formation of CuH(GeH₃)Cl from CuCl and GeH₄ by gas-phase oxidative addition by r2SCAN-D4//ωB97X-D3(BJ) (remark: the same calculation in ωB97M-V missed its lab check on activation energies) → enthalpy of activation at 298 K (triplet pathway, from separated reactants) 180.4 kJ/mol
amorphous ternary oxide containing indium and gallium in a mole ratio of 3 to 1, In atom (neighbours O at 2.07, 2.12, 2.25, 2.25 and 2.35 Å; nearest metal Ga at 3.24 Å; 3.9 Å from the defect) at an O vacancy (charge +2; the missing O was bonded to 2 In and 1 Ga; nearest metals Ga at 2.0 Å, In at 2.5 Å, In at 3.0 Å, In at 3.2 Å and Ga at 3.4 Å) by LAK ΔSCF on r2SCAN geometries (remark: not checked against measurements; a learned potential made the glass; includes a lasting rearrangement of the glass; without the cell's charged background, about 0.2 eV higher per unit of positive charge) → In 3d BE shift vs. mean In BE of the defect-free film 0.52 eV